DFT results

CuAlSnS$_4$ [Imma] was studied in r²SCAN, where its crystal density equals 4.22 g/cm3, its energy above the convex hull of competing phases equals -3 meV/atom and its crystal binding energy relative to isolated atoms equals 3.98 eV/atom. As measured, CuAlSnS4 (α, cubic) has a density of 4.171 g/cm³ (calculated from X-ray cell).
Within r²SCAN, Cr$_5$Si$_3$ [I4/mcm] (no spin) is found to have a crystal density of 6.21 g/cm3, a crystal binding energy relative to isolated atoms of 4.06 eV/atom and a DOS(E$_F$) of 0.825 per eV per atom. As measured, Cr5Si3 (I4/mcm) has a density of 5.864 g/cm³ (X-ray).
FeCo$_3$ [Fm$\bar{3}$m] was studied in r²SCAN, where its crystal density equals 8.64 g/cm3, its energy above the convex hull of competing phases equals 29 meV/atom, its crystal binding energy relative to isolated atoms equals 4.79 eV/atom and its DOS(E$_F$) equals 0.89 per eV per atom.
Within r2SCANh, Ca$_7$MgMo$_8$O$_{32}$ [I$\bar{4}$] is found to have a crystal density of 4.34 g/cm3 and an energy above the convex hull of competing phases of 16 meV/atom.
ordered CdTe$_{0.8}$S$_{0.2}$ [R3m] was studied in r²SCAN, where its crystal density equals 5.53 g/cm3, its energy above the convex hull of competing phases equals 32 meV/atom and its crystal binding energy relative to isolated atoms equals 2.32 eV/atom.
Within r²SCAN, Ba3MoO6 [P21/c] is found to have a crystal density of 5.94 g/cm3, an energy above the convex hull of competing phases of 23 meV/atom and a crystal binding energy relative to isolated atoms of 5.67 eV/atom.
Within r2SCAN+rVV10, MgRu$_{15}$C$_{64}$O$_{64}$ [C2/m] is found to have a crystal density of 2.53 g/cm3, an energy above the convex hull of competing phases of 282 meV/atom and a crystal binding energy relative to isolated atoms of 6.08 eV/atom.
La$_3$ZnO$_6$ [Cmc2$_1$] was studied in r²SCAN, where its crystal density equals 6.02 g/cm3, its energy above the convex hull of competing phases equals 89 meV/atom and its crystal binding energy relative to isolated atoms equals 6.05 eV/atom.